Within r²SCAN+rVV10, a free-standing (100) film of 6 cation layers cut from antipolar orthorhombic (Pbca) HfO2 (indexed on a 10.0 × 5.2 × 5.0 Å cell, with 2 × (O replaced by 2 F) on each face per 26 Å² cell) (remark: not checked against measurements; the k-mesh can miss a band edge) is found to have an electron affinity E_vac − EC (bulk EC, avg. of both faces) of 2.97 eV.